Calculated properties

formula	symmetry	case	functional	remark	result	experiment
amorphous In-Zn oxide (In:Zn = 1:1)	-	O atom (bonded to 2 In and 2 Zn at 2.02 to 2.18 Å), defect-free, quenched sample 4	LAK on r2SCAN geometries	such values missed their lab check; a learned potential made the glass	¹⁷O quadrupole coupling C_Q (eQV_zz/h) -2.17 MHz	-
Ti grown pseudomorphically on Ta(100)	-	-	RPBE	the same calculation in r2SCAN+rVV10 missed its lab check on wetting	differential formation energy per atom of monolayer 1, unstrained bulk metal reference (wetting if negative) -0.54 eV; energy change per atom on transferring metal from its unstrained bulk to monolayer 2 0.22 eV; energy change per atom on transferring metal from its unstrained bulk to monolayer 3 0.11 eV; energy per unit area to cover the bare substrate with one monolayer taken from the bulk metal -0.78 J/m²; first-layer binding energy per atom with respect to isolated gas-phase atoms (positive if bound) 5.35 eV; overlayer-to-subsurface energy difference per atom, E_sub − E_surf, for the first ML capped by one substrate layer 0.78 eV	-
GaMe3 adsorbed on bare amorphous InGaZnO4	-	coverage 0.86 per nm², intact	r2SCAN+rVV10	not checked against measurements; one small patch, and a learned potential made the glass; at best metastable, as a reacted form is lower in r2SCAN+rVV10	adsorption energy E_ads (negative = exothermic) -1.73 eV	-
bare Cu(111)	-	methoxo(methyl)bis(methylcyclopentadienyl)hafnium adsorbed on a full inhibitor layer of ethanol (bound by EtOH → C2H5O* + ½ H2; 4.7 per nm²), 1.48 nm² cell	optB88-vdW//r2SCAN+rVV10	not checked against measurements	molecular ΔE_ads (negative for binding) -0.84 eV	-
methyl-functionalized amorphous SiO2 (model of SiOCH) with 2.8 Si-CH3/nm² and 1.4 OH/nm²	-	reaction O-H* + HfI4 → O-HfI3* + HI, 1.45 nm² cell, gas at 10 Pa	transition-state theory on HSE06-D3(BJ)//r2SCAN+rVV10	r2SCAN+rVV10 missed its lab check on sticking probabilities; one patch of a glass that a learned potential made; the slab may have a lower form	log10(net TOF / s⁻¹) at 150 °C, without competing reactions 4.0; log10(net TOF / s⁻¹) at 250 °C, without competing reactions 3.9; log10(net TOF / s⁻¹) at 350 °C, without competing reactions 3.7; log10(net TOF / s⁻¹) at 450 °C, without competing reactions 3.3	-
a CuInP2S6-type monolayer of CuInP2S6	-	relaxed from a polar start, dipole pointing up	HSE06 on r2SCAN+rVV10 geometries	not checked against measurements; another form is lower than the polar one	theoretical VBM–CBM gap 2.84 eV	-
P at the (10-13)[1-210] symmetric tilt grain boundary in hcp Ru	-	one solute atom per 0.67 nm²	PBEsol	the same calculation in r2SCAN missed its lab check	min E_seg vs. substitutional solute in bulk Ru (E_seg < 0: segregation favored) -1.08 eV	-
half-Heusler MgNiSb	-	-	RPBE	-	lattice parameter a 6.1499 Å	a = 6.04 Å
bare Cu(111) against SiOCH (modelled by methylated amorphous SiO2 with 2.8 Si-CH3 and 1.4 OH per nm²)	-	initial uptake of bis(ethylcyclopentadienyl)ruthenium after the inhibitor diethyl sulfide (100 Pa; a layer with a one-molecule gap in each cell wherever it stays), precursor at 10 Pa	transition-state theory on r2SCAN+rVV10 (no better than guessing on published processes)	this method missed its lab check on sticking probabilities; first steps on ideal surfaces, not a film's selectivity; one patch of a glass that a learned potential made; the limits are for a further step that takes 1 s or no time; the slab may have a lower form; this approach missed its lab check on selectivity; uptake on Cu(111) is rough; uptake on SiOCH may be too high	lower bound on the base-10 logarithm of the uptake rate on Cu(111) relative to SiOCH at 150 °C 16.4; upper bound on log10 of the uptake-rate ratio, Cu(111) to SiOCH, at 150 °C 22.8	-
tungsten silicide	-	(110) face, C11b structure, unreconstructed	PBEsol	not checked against measurements	workfunction 4.38 eV	-
dissociative electron ionisation of an isolated SiH4 molecule giving neutral SiH3, H⁺ and 2 outgoing electrons	-	-	r2SCAN-D4//ωB97X-D3(BJ)	not checked against measurements	thermochemical threshold at 0 K 17.31 eV	-
4H-polytype SiC, (000-1) surface with bilayer steps, remaining dangling bonds terminated by H	-	reaction SiH2(g) → SiH2* (addition to dangling bonds; the Si atom bridges the two sites) at two neighbouring atoms of a step's edge (bare Si and bare Si), 2.62 nm² cell	rev-vdW-DF2//r2SCAN+rVV10	not checked against measurements; a structure isn't fully relaxed; its electronic state is in doubt; one of the step's bonds has already formed	adsorption energy of the reactant before it reacts (negative values mean binding) -2.53 eV	-
N dangling bond (backed by three Ga) with added F near the interface of Al2O3 on GaN(0001)	-	1.3 Å into the GaN from interface 2, the N face, (000-1), of GaN against Al2O3	HSE06	one site in one model; the passivant doesn't stay bonded at the defect; the defect moves or rebonds away from this site; this method missed its lab check	A_iso(14N) of the atom with the highest spin population, q = -1 35.9 MHz	-
gas-phase reaction Hhfac → CF3CCC(CF3)O + H2O	-	Hhfac: hexafluoroacetylacetone (enol), hfac: hexafluoroacetylacetonate	ωB97M-V//PBE0-D3(BJ)	not checked against measurements	reaction enthalpy at 298 K 207.6 kJ/mol	-
monoclinic hafnium(IV) oxide	P21/c	N_{i}-N_{i} complex, charge +4, Ci symmetry, local vibrational mode: the highest of 5, shared by the defect's N and N	r2SCAN	-	mode kinetic energy fraction on one of the two defect N atoms 0.42; fraction of the mode's kinetic energy on the other of the two defect N atoms 0.41; KE(O)/KE(mode) for O at 1.42 Å from defect N (higher ratio of 2 such atoms) 0.04; proportion of the vibrational mode's kinetic energy carried by an O neighbour 1.42 Å away from the N of the defect (lesser share of 2 such neighbours) 0.04; KE(O)/KE(mode) for O at 1.41 Å from defect N (higher ratio of 2 such atoms) 0.04; proportion of the vibrational mode's kinetic energy carried by an O neighbour 1.41 Å away from the N of the defect (lesser share of 2 such neighbours) 0.04	-
indium zinc oxide (amorphous, 1 In per 3 Zn)	-	Zn atom (bonded to 4 O; 3.18 Å from the defect) at interstitial H (charge -1; as H on metal; nearest metals Zn at 1.7 Å, Zn at 1.7 Å, Zn at 2.9 Å, In at 2.9 Å and Zn at 3.1 Å)	HSE06 on r2SCAN geometries	such values missed their lab check; a learned potential made the glass; usually not the lowest form at this charge	⁶⁷Zn quadrupole coupling constant (C_Q) 36.7 MHz	-
attack of OH⁻ in water that cleaves the Si–N bond at the SiF-NH corner of a Si4(NH)6 cage (a model of silicon nitride with the other corners H-capped)	-	3 further explicit waters, etchant at 1 mol/L, associative path	ωB97M-V/SMD//B3LYP-D4	this method missed its lab check; ωB97M-V's Si-N barriers are far below those from measured etch rates	gas-phase electronic component of the free-energy barrier at 25 °C -77.6 kJ/mol; implicit solvation term in ΔG‡ (25 °C) 53.4 kJ/mol; zero-point vibrational energy (ZPVE) contribution to the Gibbs energy of activation at 25 °C 15.4 kJ/mol; ΔH_therm contribution to ΔG‡(25 °C) -3.9 kJ/mol; entropic barrier −TΔS‡ at 25 °C 63.7 kJ/mol	-
TiBr4(g) + 4 SiH2Cl2(g) → TiSi2(s) + 2 SiBr2(g) + 8 HCl(g)	-	-	optB88-vdW//rev-vdW-DF2	this method missed its lab check, putting depositions too far uphill	electronic energy change of the reaction, ΔE 9.51 eV; Gibbs free energy change at 200 °C for gaseous reactants and products each at 1 bar 6.18 eV; Gibbs free energy change at 300 °C for gaseous reactants and products each at 1 bar 5.53 eV; Gibbs free energy change at 400 °C for gaseous reactants and products each at 1 bar 4.88 eV	-
amorphous In-Ga-Zn oxide (In:Ga:Zn = 2:1:3)	-	Zn atom (bonded to 4 O; to 5 O without the defect; 2.37 Å from the defect) at an O vacancy holding two H (charge 0; as two H on metals; the missing O was bonded to 1 In and 2 Zn; nearest metals Zn at 2.2 Å, In at 2.2 Å, Zn at 2.4 Å, In at 2.9 Å and Zn at 3.2 Å)	r2SCAN	not checked against measurements; a learned potential made the glass; with the core hole its sign may differ	initial-state Zn 1s core-level shift (CLS) from the mean Zn binding energy in the defect-free film 0.37 eV; initial-state chemical shift of the Zn 1s XPS binding energy from the same atom's defect-free value 0.92 eV	-
beta-trisilicon tetranitride	-	Al_{Si}-Si_{N} complex, charge +2, on the N site with 3 Si at 1.73 Å, atom: Si with 2 N at 1.92 to 1.98 Å and 2 Si at 2.25 to 2.33 Å, part of the defect	r2SCAN	-	ground-state q_Bader(Si) 0.65 e; change in Si Bader charge relative to the perfect crystal -2.43 e	-
rutile tin(IV) oxide	-	Ge_{Sn}, neutral, 1e20 defects/cm³, averaged over directions	HSE06 (partly with r2SCAN force constants) + T-matrix and Boltzmann transport	the same calculation in r2SCAN missed its lab check	reduction in lattice thermal conductivity at 300 K 9.0 %; 300 K thermal resistivity rise due to defects 2.1 m K/kW	-
the aqueous equilibrium [CeF2(H2O)6]⁺ ⇌ [CeF2(OH)(H2O)3] + 2 H2O + H⁺	-	-	ωB97M-V/SMD//B3LYP-D4 with 12 explicit outer waters	this method missed its lab check; the method's mean absolute error on like measurements is 1.6 log units	acid ionization constant (pK_a) at 25 °C 16.3; standard Gibbs energy of reaction (ΔrG°) at 25 °C 92.9 kJ/mol	-
Cs/1H-TaS2 free-standing monolayer with one S2 double vacancy, both S atoms of a column removed (one Cs atom)	-	-	r2SCAN+rVV10 on rev-vdW-DF2 geometries	this method missed its lab check; noisy, as this method makes the sheet falsely magnetic	E_ads at the most favorable site, referenced to the isolated atom, positive for binding 3.71 eV; transition-state energy relative to the isolated atom, for passage through the sheet 1.55 eV; energy relative to an adatom on the pristine sheet at its deepest site 0.00 eV; ETS for penetration vs. adatom on the pristine sheet 5.27 eV	-
monoclinic (P21/c) Hf0.5Zr0.5O2 with Ce on 12.5% of the cation sites	-	clamped to the polar phase's (111) plane at +2% biaxial strain, in its own lowest orientation, one quasi-random Hf14Zr14Ce4O64 cell	LDA	not checked against measurements	theoretical VBM–CBM gap (counting any defect levels) 2.26 eV	-